amorphous InGaZnO₄ with a low mass density of 5.53 g cm⁻³, O atom (bonded to 1 Ga and 2 Zn; 2.66 Å from the defect) at interstitial H (charge -1; as H on metal; nearest metals Zn at 1.6 Å, Zn at 1.7 Å, In at 3.2 Å, In at 3.4 Å and Zn at 3.4 Å) by HSE06 on r2SCAN geometries (remark: such values missed their lab check; a learned potential made the glass; usually not the lowest form at this charge) => quadrupole coupling C_Q of ¹⁷O 6.34 MHz
amorphous In-Ga-Zn oxide (In:Ga:Zn = 3:1:2), O atom (bonded to 3 In and 1 Zn at 2.07 to 2.28 Å), defect-free, quenched sample 3 by LAK on r2SCAN geometries (remark: such values missed their lab check; a learned potential made the glass) => quadrupole coupling C_Q of ¹⁷O 3.87 MHz